DFT results

formula; space group; case; theory; result; measured
Ni3AgCu2Ge2; Pmm2; constrained to the Ni3AgCu2Sn2 lattice; revPBE; DOS near E_F (about ±0.2 eV) 0.829 states/eV per atom; -
rocksalt silver chloride; Fm-3m; -; DFT-PBEsol; bulk modulus B_0 56 GPa; bulk modulus = 44.1 GPa